Computed values

1. intermetallic TiVW(100) in P4/nmm, No. 129, 6.2 Å thin film: DFT-HSE06 (remark: doubtful: it includes the strain energy of another functional's geometry) surface energy 2.7 J/m2
2. intermetallic TaNb$_{2}$W$_{2}$Mo(010) in Amm2, No. 38, 6.8 Å thin film: r2SCAN+SOC surface energy 3.0 J/m2
3. rubidium hexafluorobismuthate(11-20) in R-3, No. 148, 3.9 Å thin film: DFT-HSE06 (remark: doubtful: it includes the strain energy of another functional's geometry) surface energy 0.1 J/m2
4. Cd$_{4}$MgS$_{3}$Se$_{2}$(11-20) in R3m, No. 160, 6.3 Å thin film: MS0 (remark: doubtful: it includes the strain energy of another functional's geometry) surface energy 0.4 J/m2